InCr2W2O3F9 in R32
functional: r²SCANh
calculated least direct gap: 2.63 eV
density: 5.90 g/cm³
energy above competing phases: 324 meV/atom